Q: What does r2SCAN on HSE06 geometries give for Zr-site La adjacent to Zr-site Ti in monoclinic O2Zr (charge -2, spin 1/2, about C1 symmetry, nucleus: Zr with 7 O at 2.06 to 2.23 Å, 3.27 Å from the atom with the most spin) (remark: hardly checked against measurements for such a metal; the isotropic part is numerically unsure by about 3 MHz; the isotropic part lacks core polarization; in a test radical the isotropic part was over 25% off the all-electron value)?
A: The isotropic component of the ⁹¹Zr hyperfine tensor is -2.40 MHz.

Q: What does PBEsol on HSE06 geometries give for O-site F adjacent to Zr-site La in ordered Hf0.5Zr0.5O2 in Pc, no. 7 (polar orthorhombic phase, Hf and Zr in alternate (001) planes, charge +1, spin 1/2, on the O site with 2 Hf and 1 Zr at a mean 2.11 Å, about C1 symmetry, nucleus: Zr with 7 O at 2.02 to 2.29 Å, 2.12 Å from the atom with the most spin) (remark: a lower, rearranged state exists; the isotropic part is numerically unsure by about 3 MHz; the isotropic part lacks core polarization)?
A: The isotropic component of the ⁹¹Zr hyperfine tensor is 11.4 MHz.

Q: What does DFT-HSE06 give for O-site F adjacent to a missing O atom in zircon (O4SiZr) (charge 0, spin 1/2, about Cs symmetry, nucleus: Zr with 7 O at 2.10 to 2.29 Å, 3.01 Å from the atom with the most spin) (remark: hardly checked against measurements for such a metal; this charge is never the stable one; much of the isotropic part may be the PAW potential's error; the isotropic part is numerically unsure by about 3 MHz; the orbital term is left out, and may be large; the isotropic part lacks core polarization)?
A: The isotropic component of the ⁹¹Zr hyperfine tensor is -19.9 MHz.